Computed values

beta-quartz-type AlAsO<sub>4</sub>; a fit to the RPA's screening (on r²SCAN's bands); inverse screening length μ 1.29 Å⁻¹